Computed values

a-InGaZnO$_4$ (low density, 5.24 g/cc), O atom (neighbours Ga at 1.84 Å (which has 4 O), Zn at 1.92 Å (4 O), In at 2.33 Å (4 O); 3.23 Å from the defect) at an O vacancy (charge +1; the missing O was bonded to 1 In, 1 Ga and 2 Zn; nearest metals In at 1.9 Å, Zn at 2.3 Å, Zn at 2.4 Å, Ga at 2.7 Å and Zn at 3.6 Å); LAK on r2SCAN geometries (remark: a learned potential made the glass; this form is never the stable one in HSE06); local s spin magnetization inside the PAW sphere 0.007 electrons; p spin population ρ$_p$ inside the atom's PAW sphere 0.067 electrons